Calculations on Mo3Ir5 (Amm2) with r2SCAN yield an imaginary part of the interband dielectric function at 3 eV of 35 and an imaginary part of the interband dielectric function at 5 eV of 14.
With r2SCAN, we obtain for rhombohedral Y8CSe4S3 (R-3m, rhombohedral) an imaginary part of the interband dielectric function at 0.5 eV of 50, an imaginary part of the interband dielectric function at 0.75 eV of 28, an imaginary part of the interband dielectric function at 1 eV of 19, an imaginary part of the interband dielectric function at 1.25 eV of 16, an imaginary part of the interband dielectric function at 1.5 eV of 13 and an imaginary part of the interband dielectric function at 2 eV of 4.6.
Calculations on tetragonal CaLa2Bi9 (P4/mmm, tetragonal) with r²SCAN+rVV10 yield an imaginary part of the interband dielectric function at 0.5 eV of 76, an imaginary part of the interband dielectric function at 0.75 eV of 47, an imaginary part of the interband dielectric function at 1 eV of 40, an imaginary part of the interband dielectric function at 1.25 eV of 38, an imaginary part of the interband dielectric function at 1.5 eV of 35 and an imaginary part of the interband dielectric function at 2 eV of 22.
Calculations on monoclinic Sr2CaLaTe4 (P2/m, monoclinic) with r²SCAN+rVV10 yield an imaginary part of the interband dielectric function at 3 eV of 1.5 and an imaginary part of the interband dielectric function at 5 eV of 6.9.
Calculations on orthorhombic Ti7As2S2 (Imm2, orthorhombic) with r2SCAN yield an imaginary part of the interband dielectric function at 0.5 eV of 72, an imaginary part of the interband dielectric function at 0.75 eV of 57, an imaginary part of the interband dielectric function at 1 eV of 42, an imaginary part of the interband dielectric function at 1.25 eV of 33, an imaginary part of the interband dielectric function at 1.5 eV of 29 and an imaginary part of the interband dielectric function at 2 eV of 22.
Calculations on L12 Ni3Ge with r2SCAN yield an imaginary part of the interband dielectric function at 0.5 eV of 24, an imaginary part of the interband dielectric function at 0.75 eV of 40, an imaginary part of the interband dielectric function at 1 eV of 67, an imaginary part of the interband dielectric function at 1.25 eV of 84, an imaginary part of the interband dielectric function at 1.5 eV of 57 and an imaginary part of the interband dielectric function at 2 eV of 27.
Calculations on tetragonal ZrPd6Ag (P4/mmm, tetragonal) with r2SCAN yield an imaginary part of the interband dielectric function at 3 eV of 16 and an imaginary part of the interband dielectric function at 5 eV of 6.5.
With r2SCAN, we obtain for tetragonal Sr2Ga7Si (P-4m2, tetragonal) an imaginary part of the interband dielectric function at 3 eV of 21 and an imaginary part of the interband dielectric function at 5 eV of 5.7.
With r2SCAN, we obtain for CaPd2Al3 (Cmcm) an imaginary part of the interband dielectric function at 0.5 eV of 66, an imaginary part of the interband dielectric function at 0.75 eV of 52, an imaginary part of the interband dielectric function at 1 eV of 27, an imaginary part of the interband dielectric function at 1.25 eV of 17, an imaginary part of the interband dielectric function at 1.5 eV of 13 and an imaginary part of the interband dielectric function at 2 eV of 14.
Calculations on Hf3VIr12 (P4/mmm) with r2SCAN yield an imaginary part of the interband dielectric function at 0.5 eV of 51, an imaginary part of the interband dielectric function at 0.75 eV of 32, an imaginary part of the interband dielectric function at 1 eV of 35, an imaginary part of the interband dielectric function at 1.25 eV of 40, an imaginary part of the interband dielectric function at 1.5 eV of 31 and an imaginary part of the interband dielectric function at 2 eV of 35.
Calculations on orthorhombic LaPdSb3 (Pbcm, orthorhombic) with r²SCAN+rVV10 yield an imaginary part of the interband dielectric function at 3 eV of 13 and an imaginary part of the interband dielectric function at 5 eV of 8.4.
Calculations on L12 ScIr3 (Pm-3m, cubic) with r2SCAN yield an imaginary part of the interband dielectric function at 0.5 eV of 46, an imaginary part of the interband dielectric function at 0.75 eV of 54, an imaginary part of the interband dielectric function at 1 eV of 71, an imaginary part of the interband dielectric function at 1.25 eV of 68, an imaginary part of the interband dielectric function at 1.5 eV of 32 and an imaginary part of the interband dielectric function at 2 eV of 30.
Calculations on cubic PdAl2 (Fm-3m, cubic) with r2SCAN yield an imaginary part of the interband dielectric function at 0.5 eV of 36, an imaginary part of the interband dielectric function at 0.75 eV of 24, an imaginary part of the interband dielectric function at 1 eV of 15, an imaginary part of the interband dielectric function at 1.25 eV of 6.6, an imaginary part of the interband dielectric function at 1.5 eV of 3.9 and an imaginary part of the interband dielectric function at 2 eV of 2.0.
With r2SCAN, we obtain for monoclinic Y4Ir4Ga (C2/m, monoclinic) an imaginary part of the interband dielectric function at 3 eV of 14 and an imaginary part of the interband dielectric function at 5 eV of 7.9.
With r2SCAN, we obtain for hexagonal Sc5Si3 (P63/mcm, hexagonal) an imaginary part of the interband dielectric function at 0.5 eV of 29, an imaginary part of the interband dielectric function at 0.75 eV of 21, an imaginary part of the interband dielectric function at 1 eV of 22, an imaginary part of the interband dielectric function at 1.25 eV of 20, an imaginary part of the interband dielectric function at 1.5 eV of 25 and an imaginary part of the interband dielectric function at 2 eV of 20.
With r2SCAN, we obtain for cubic La2AgZn (Fm-3m, cubic) an imaginary part of the interband dielectric function at 0.5 eV of 41, an imaginary part of the interband dielectric function at 0.75 eV of 30, an imaginary part of the interband dielectric function at 1 eV of 24, an imaginary part of the interband dielectric function at 1.25 eV of 27, an imaginary part of the interband dielectric function at 1.5 eV of 21 and an imaginary part of the interband dielectric function at 2 eV of 16.